Computed values

crystal & space group & system & method & remark & ionization energy [eV] \\
\hline
Pb$_2$SnS$_3$ & Pmmn & (110) surface plane, d$_{slab}$ = 11.7 Å & HSEsol & - & 4.73 \\
Mg$_2$NiO$_3$ & P$\bar{3}$m1 & (11$\bar{2}$0) surface plane, d$_{slab}$ = 8.9 Å & HISS & - & 5.70 \\
MgMn$_2$F$_6$ & R$\bar{3}$ & (10$\bar{1}$1) surface plane, d$_{slab}$ = 9.2 Å & r²SCAN & - & 6.03 \\
MgNb2S4 & Pnnm & (100) surface, 5.7 Å film & HISS & - & 4.49 \\
RbBr$_2$Cl & Cm & (010) surface plane, d$_{slab}$ = 12.8 Å & r²SCAN & - & 6.69 \\
ordered GeSe$_{0.5}$Te$_{0.5}$ & Pmc2$_1$ & two-dimensional structure, 2 ML & rev-vdW-DF2 & doubtful: the cells may differ in a second way, such as a distortion that only some of them made, so their differences needn't come from the stated change & 4.39 \\
PdTl$_2$Br$_2$Cl$_4$ & I4/mmm & (100) surface plane, d$_{slab}$ = 10.4 Å & LDA & - & 6.96 \\
Ti$_3$AsSe$_3$ & P6$_3$/m & (0001) surface plane, d$_{slab}$ = 3.5 Å & GGA-PBEsol & - & 5.11 \\